First-principles data

With DFT-r2SCAN, we obtain for LiSr₂Mg₂AlN₄ [P2₁/c] a V/N of 13.6 A^3/atom.

Calculations on Ca₃Co₂PdN₂ [P4̄m2] with DFT-r2SCAN yield a magnetic moment of 0.00 Bohr magnetons per atom.

Calculations on Ca₂FeAlO₆ [P2₁/c] with r2SCAN+U yield a magnetic moment of 0.00 Bohr magnetons per atom.

Calculations on ordered CuInTe₀.₅S₁.₅ [C2] with the study of doping limits (r2SCAN, against HSE06's band edges) yield an n-type doping limit below the conduction band minimum of -0.15 eV, a p-type doping limit above the VBM of -0.12 eV and a higher of the two doping limits, each measured into the gap from its band edge of -0.12 eV.

Calculations on PbCdAl2Hf9N6 [P3m1] with DFT-PBEsol yield a V/N of 14.9 A^3/atom.

With r2SCAN+rVV10, we obtain for MoCd₇As₁₅Se [P1] a magnetic moment of 0.00 Bohr magnetons per atom.

With DFT-r2SCAN, we obtain for NaSr₃Pb₃Cl₁₃ [R3] a V/N of 29.3 A^3/atom.

Calculations on Cs₃C₁₄ [R3̄] with r2SCAN+rVV10 yield a magnetic moment of 0.00 Bohr magnetons per atom.